- YCd3 (No. 63): r2SCAN plasma energy 4.7 eV, root mean square Fermi speed 0.67 ×10⁶ m/s, states of both spins at Fermi level 0.43 per eV per atom, electron phonon coupling lambda 0.35, transport electron phonon coupling 0.36, phonon energy below which half of the transport coupling lies 9.4 meV
- SrPd2P2 (No. 139): r2SCAN plasma energy (a) 4.4 eV, plasma energy (c) 5.9 eV
- YCoGa5 (No. 123): r2SCAN plasma energy 4.8 eV, root mean square Fermi speed 0.75 ×10⁶ m/s, states of both spins at Fermi level 0.26 per eV per atom, electron phonon coupling lambda 0.29, transport electron phonon coupling 0.29, phonon energy below which half of the transport coupling lies 16 meV
- CaNi4As3 (No. 123): r2SCAN plasma energy (a) 4.8 eV, plasma energy (c) 3.8 eV
- LaAg2Si2 (No. 139): r2SCAN plasma energy 4.3 eV, root mean square Fermi speed 0.74 ×10⁶ m/s, states of both spins at Fermi level 0.26 per eV per atom, electron phonon coupling lambda 0.24, transport electron phonon coupling 0.24, phonon energy below which half of the transport coupling lies 14 meV
- B2 ScAl (No. 221): r2SCAN plasma energy 3.7 eV, root mean square Fermi speed 0.52 ×10⁶ m/s, coupling weighted logarithmic mean phonon energy 19 meV, coupling weighted root mean square phonon energy 24 meV, lambda times mean square phonon energy 97 meV², phonon energy below which half of lambda lies 20 meV
- MnCu7 (Fm-3m): PBEsol plasma energy (carriers by spin, each) 3.2 eV, states at Fermi level (carriers by spin, each) 0.18 per eV per atom, electron phonon coupling lambda (carriers by spin, each) 0.14, transport electron phonon coupling (carriers by spin, each) 0.15
- SrGe2 (No. 164): r2SCAN plasma energy 1.6 eV, root mean square Fermi speed 0.51 ×10⁶ m/s, states of both spins at Fermi level 0.09 per eV per atom, electron phonon coupling lambda 0.15, transport electron phonon coupling 0.13, phonon energy below which half of the transport coupling lies 15 meV
- RhPtZn2 (No. 225): r2SCAN plasma energy 6.0 eV, root mean square Fermi speed 0.80 ×10⁶ m/s, coupling weighted logarithmic mean phonon energy 13 meV, coupling weighted root mean square phonon energy 17 meV, lambda times mean square phonon energy 27 meV², phonon energy below which half of lambda lies 14 meV
- Sc3As2Te (No. 139): PBEsol + SOC plasma energy 4.0 eV, root mean square Fermi speed 0.64 ×10⁶ m/s, states of both spins at Fermi level 0.31 per eV per atom, electron phonon coupling lambda 0.24, transport electron phonon coupling 0.30, phonon energy below which half of the transport coupling lies 22 meV
- BaAg (No. 62): r2SCAN plasma energy 2.6 eV, root mean square Fermi speed 0.37 ×10⁶ m/s, coupling weighted logarithmic mean phonon energy 6.8 meV, coupling weighted root mean square phonon energy 7.7 meV, lambda times mean square phonon energy 17 meV², phonon energy below which half of lambda lies 7.0 meV
- ZrTa2N (No. 129): r2SCAN plasma energy 4.6 eV, root mean square Fermi speed 0.45 ×10⁶ m/s, coupling weighted logarithmic mean phonon energy 16 meV, coupling weighted root mean square phonon energy 24 meV, lambda times mean square phonon energy 320 meV², phonon energy below which half of lambda lies 15 meV
- NdIrGe (Pnma): r2SCAN plasma energy 3.7 eV, root mean square Fermi speed 0.44 ×10⁶ m/s, coupling weighted logarithmic mean phonon energy 10 meV, coupling weighted root mean square phonon energy 12 meV, lambda times mean square phonon energy 95 meV², phonon energy below which half of lambda lies 9.9 meV
- Cu3Ag (P4/nmm): r2SCAN plasma energy (a) 8.8 eV, plasma energy (c) 8.2 eV
- Ba2Ga7Sn (P-4m2): r2SCAN plasma energy 5.1 eV, root mean square Fermi speed 1.00 ×10⁶ m/s, states of both spins at Fermi level 0.24 per eV per atom, electron phonon coupling lambda 0.39, transport electron phonon coupling 0.41, phonon energy below which half of the transport coupling lies 11 meV
- CaPtIn2 (No. 63): PBEsol + SOC plasma energy (a) 4.7 eV, plasma energy (b) 3.7 eV, plasma energy (c) 5.0 eV
- Hf3Rh2In3 (No. 189): PBEsol + SOC plasma energy (a) 2.5 eV, plasma energy (c) 5.0 eV
- tetragonal HfH2: r2SCAN plasma energy 4.1 eV, root mean square Fermi speed 0.60 ×10⁶ m/s, coupling weighted logarithmic mean phonon energy 16 meV, coupling weighted root mean square phonon energy 62 meV, lambda times mean square phonon energy 880 meV², phonon energy below which half of lambda lies 12 meV
- Hf2GaC (No. 194): r2SCAN plasma energy (a) 5.0 eV, plasma energy (c) 2.1 eV
- RuN2 (No. 58): r2SCAN plasma energy (a) 4.7 eV, plasma energy (b) 3.9 eV, plasma energy (c) 3.3 eV
- La5P4S (Immm): r2SCAN plasma energy (a) 3.0 eV, plasma energy (b) 3.1 eV, plasma energy (c) 2.7 eV
- La4Ni2Rh (No. 43): r2SCAN plasma energy 2.2 eV, root mean square Fermi speed 0.22 ×10⁶ m/s, coupling weighted logarithmic mean phonon energy 6.8 meV, coupling weighted root mean square phonon energy 8.2 meV, lambda times mean square phonon energy 93 meV², phonon energy below which half of lambda lies 6.8 meV
- LaAuIn (No. 189): r2SCAN plasma energy (a) 2.1 eV, plasma energy (c) 3.7 eV
- Zr5Sb3As (No. 193): PBEsol + SOC plasma energy (a) 2.7 eV, plasma energy (c) 3.7 eV